| crystal | system | method | remark | result |
|---|---|---|---|---|
| C15 ZrMo2 | - | r2SCAN + Boltzmann transport with electron-phonon scattering | this method missed its lab check on Hall coefficients for a constant mean free path | ordinary weak-field Hall coefficient at 295 K (negative if electron-like) 1.31 ×10⁻¹⁰ m³/C; phonon-limited Hall mobility at 295 K 10 cm²/(V s) |
| gas-phase reaction Si(CH3)3(NHSi(CH3)3) + cyclo[OSiH2OSiH2OSiH2OSiH2] → Si(CH3)3(NHSiH2OSiH2OSiH2OSiH2OSi(CH3)3) | second reactant: a molecular model of a siloxane ring of four Si; surface modeled: silica | transition-state theory with Eckart tunneling on ωB97M-V//ωB97X-D3(BJ) | not checked against measurements | log10 of the rate constant in cm³ molecule⁻¹ s⁻¹ (100 °C, high-pressure limit) -34.2; log10 of the rate constant in cm³ molecule⁻¹ s⁻¹ (200 °C, high-pressure limit) -30.7; log10 of the rate constant in cm³ molecule⁻¹ s⁻¹ (300 °C, high-pressure limit) -28.4; log10 of the rate constant in cm³ molecule⁻¹ s⁻¹ (400 °C, high-pressure limit) -26.7 |
| Ru(0001) (clean surface) | reacted AsH3 (split into As (on Ru) and 3 × H (on Ru)), coverage 0.99 × 10¹⁴ cm⁻² | r2SCAN on r2SCAN+rVV10 geometries | other products may be lower | work function with the adsorbate 5.04 eV |
| amorphous InGaZnO4 cooled from the melt at 3 K/ps | O atom (bonded to 2 Ga and 1 Zn; 3.14 Å from the defect) at interstitial H (charge -1; as H on metal; nearest metals In at 1.9 Å, In at 2.0 Å, Ga at 2.7 Å, Ga at 2.8 Å and Zn at 3.0 Å) | LAK on r2SCAN geometries | such values missed their lab check; a learned potential made the glass; usually not the lowest form at this charge | quadrupole coupling C_Q of ¹⁷O 5.08 MHz |
| In + Pb system (two neutral atoms in free space) | lowest-lying state found, unrestricted orbitals | scalar-relativistic r2SCAN | - | expectation value of S² (2.6 Å apart) 3.76 |
| aqueous oxidation of the Si-H bond of Si(SiH3)(PH2)(OH)-H (a cluster model of silicon with phosphorus) by HO2⁻ | 3 extra explicit H2O, [etchant] = 1 M, multistep oxidation pathway | DLPNO-CCSD(T)/CBS//B3LYP-D4 plus ωB97M-V/SMD solvation | this method missed its lab check; the change with temperature is unreliable | log10 of the Eyring rate per bond in s⁻¹ (80 °C, 1 mol/L of etchant) 5.9 |
| amorphous In-Ga oxide (In:Ga = 1:1) | O atom (bonded to 2 In and 1 Ga; 3.07 Å from the defect) at interstitial H (charge -1; as H on metal; nearest metals Ga at 1.7 Å, In at 2.0 Å, In at 2.7 Å, Ga at 3.0 Å and In at 3.6 Å) | LAK on r2SCAN geometries | such values missed their lab check; a learned potential made the glass; usually not the lowest form at this charge | quadrupole coupling C_Q of ¹⁷O 3.83 MHz |
| aluminum cluster (n = 5) on a bare InP(110) substrate | lowest-energy 3D or upright configuration | r2SCAN+rVV10 | may include a change of the surface itself | shortest Al-Al distance within the cluster 2.54 Å; shortest distance to a surface P atom 2.37 Å; net Bader charge on the cluster 4.20 e; net Hirshfeld spin moment on the cluster 0.4 μB; adhesion energy against the free cluster frozen in this shape (positive if bound) 7.09 eV |
| N,N'-dimethylacetamidine adsorbed on bare Cu(111) | undissociated, 1.14 molecules/nm² | r2SCAN+rVV10 | - | shortest bond from adsorbate N to surface Cu 2.04 Å; largest change in C-N bond length on adsorption 0.026 Å; largest change in N-H bond length on adsorption 0.018 Å |
| CCHC* → CHC* + C* on Rh(111) | - | r2SCAN+rVV10//rev-vdW-DF2 | the same calculation in rev-vdW-DF2 missed its lab check; the slab's lower magnetic state isn't used | activation barrier from the adsorbed reactant 1.13 eV |
| gas-phase dissociation V(OMe)3 → V(OMe)2 + OCH3 | - | PBE0-D3(BJ)//ωB97X-D3(BJ) | not checked against measurements | bond dissociation energy at 0 K 3.23 eV |
| the reaction SiBr* → Br* + Si* on Si-terminated tetragonal WSi2(112) | - | r2SCAN+rVV10//rev-vdW-DF2 | not checked against measurements | reaction energy (each species adsorbed separately) -0.54 eV |